{"compound": "Hf6Pd16Al7", "space_group": "Fm-3m", "method": "DFT-LDA", "magnetic moment per atom [μB per atom]": 0.00}
{"compound": "zircon-type holmium arsenate", "method": "r²SCAN+rVV10", "K_0 [GPa]": 155}
{"compound": "Hg₃Hf₅N₃", "space_group": "R3m, #160", "method": "r2SCAN meta-GGA", "K_0 [GPa]": 158}
{"compound": "Al₂Rh₅Mn", "space_group": "P4/mmm, #123", "method": "r2SCAN meta-GGA", "volume [Å³ per atom]": 13.6}
{"compound": "Ni₆As₅Te₃", "space_group": "P3̄m1, #164", "method": "r2SCAN meta-GGA", "magnetic moment per atom [μB per atom]": 0.00}
{"compound": "Cu₂NiTi", "space_group": "Pmmn, #59", "method": "r2SCAN meta-GGA", "rms Fermi velocity [10⁵ m/s]": 3.15, "a-axis plasma energy ħω_p [eV]": 4.78, "b-axis plasma energy ħω_p [eV]": 3.18, "c-axis plasma frequency [eV]": 2.92}
{"compound": "YSc3Se6", "space_group": "R3", "system": "neutral Se vacancy, Se-rich", "method": "r²SCAN+rVV10", "formation enthalpy [eV]": 4.46}
{"compound": "(101̄4)-oriented Al₃Zn₃Sr₄Si₁₇ surface", "space_group": "R3c, #161", "method": "r2SCAN meta-GGA", "γ_surf [J m-2]": 0.86}
{"compound": "(112)-oriented TiThO₄ surface", "space_group": "I4₁/a, #88", "method": "r2SCAN meta-GGA", "γ_surf [J m-2]": 1.20}
{"compound": "yttrium oxytelluride", "space_group": "P3̄m1, #164", "method": "r²SCAN+rVV10", "volume [Å³ per atom]": 18.9}
{"compound": "ordered TiGa₀.₅Al₀.₅", "space_group": "P4/mmm, #123", "system": "slab: large", "method": "r2SCAN meta-GGA", "remark": "−0.15 eV on another face", "difference in adsorption energy (Cl minus OH) at the r2SCAN level [eV]": -0.44}
{"compound": "Sr8Ca7CuO16", "space_group": "Fmmm", "method": "r²SCAN0", "computed bandgap energy [eV]": 4.63}
{"compound": "Ac2TiO5", "space_group": "P21/c", "method": "r2SCAN meta-GGA", "mass per unit volume [g/cm3]": 7.14, "energy relative to the most stable decomposition products [meV per atom]": 12, "cohesive energy [eV atom⁻¹]": 6.88}
{"compound": "Co₇Y₂", "space_group": "R3̄m, #166", "measured": "Co7Y2 (phase not stated): saturation moment per atom 0.822 μB", "method": "r2SCAN meta-GGA", "maximum local magnetic moment [μ_B]": 1.88, "J_s [T]": 0.92, "absolute DOS spin polarization at E_F [%]": 65, "energy gain of the FM state over the most stable alternative spin configuration [meV per magnetic atom]": 29}
{"compound": "TiWPd6", "space_group": "P4/mmm", "method": "r2SCAN meta-GGA", "magnetic moment per atom [μB per atom]": 0.00}
{"compound": "Mg₂Li₄GeSi₃Te₄S₈", "space_group": "P1, #1", "method": "evGW0 from r²SCAN", "E_g^dir (evGW₀) [eV]": 3.50}
{"compound": "Ti₉Si₅Te₂", "space_group": "P2₁/c, #14", "method": "DFT (PBEsol)", "K_0 [GPa]": 134}
{"compound": "RbScOCN₂", "space_group": "P4/nmm, #129", "method": "r²SCAN+rVV10", "mass per unit volume [g/cm3]": 2.91, "energy relative to the most stable decomposition products [meV per atom]": 88, "cohesive energy [eV atom⁻¹]": 5.73}
{"compound": "SnHf₁₆Zn₁₅O₄₈", "space_group": "R3, #146", "method": "HSE06 hybrid DFT", "mass per unit volume [g/cm3]": 8.35}
{"compound": "In₁₀MgSe₁₀S₆", "space_group": "Cm, #8", "method": "DD-r²SCANH with spin-orbit coupling", "energy by which the lowest direct gap exceeds the band gap with the DD-r2SCANH functional [eV]": 0.02}
{"compound": "(100)-oriented VNb₅O₁₅ surface", "space_group": "P1̄, #2", "method": "r2SCAN meta-GGA", "γ_surf [J m-2]": 0.86}
{"compound": "Al₂InBeAsSe₄", "space_group": "P1, #1", "method": "r2SCAN meta-GGA", "K_0 [GPa]": 45}
{"compound": "Ir₄Mg₄Ba₃", "space_group": "I4/mmm, #139", "method": "r²SCAN+rVV10", "remark": "with spin-orbit coupling", "energy relative to the most stable decomposition products [meV per atom]": 78}
{"compound": "PtTe4", "space_group": "C2/m", "system": "(11-1) surface", "method": "r²SCAN+rVV10", "work function [eV]": 4.64}
{"compound": "Th₂SrBaCs₄O₈", "space_group": "C2/m, #12", "method": "r2SCAN meta-GGA", "volume [Å³ per atom]": 21.7}
{"compound": "Na5WSbSe2S6", "space_group": "Pm", "method": "HSE06 hybrid DFT", "computed bandgap energy [eV]": 2.32}
{"compound": "(0001)-oriented NaTaB₂O₆ surface", "space_group": "R3̄, #148", "method": "r2SCAN meta-GGA", "E_vac − E_VBM [eV]": 5.84}
{"compound": "NaIr2Si2", "space_group": "P4/nmm", "method": "r2SCAN meta-GGA", "mass per unit volume [g/cm3]": 9.51, "energy relative to the most stable decomposition products [meV per atom]": 33, "cohesive energy [eV atom⁻¹]": 5.56, "density of states at the Fermi energy [per eV per atom]": 0.31}
{"compound": "51R-silicon carbide", "measured": "SiC (cubic, F-43m): smallest direct gap 6.0 eV (300 K)", "method": "HSE06 hybrid DFT", "computed direct band gap [eV]": 4.17}
{"compound": "VAgRb₂Se₄", "space_group": "Fddd, #70", "method": "G0W0 with spin-orbit coupling", "computed bandgap energy [eV]": 2.29}
{"compound": "(100)-oriented Ga₂Ac₄AsN₅ surface", "space_group": "C2/c, #15", "method": "r²SCAN+rVV10", "remark": "about 0.6 eV more on a face of like energy", "ionisation energy I at the semilocal level [eV]": 2.79, "semi-local DFT electron affinity (EA) [eV]": 1.63}
{"compound": "Cu₃La₂Ba₁₀O₆N₆", "space_group": "Immm, #71", "method": "r2SCAN meta-GGA", "remark": "the magnetic order is undecided", "magnetic moment per atom [μB per atom]": 0.04}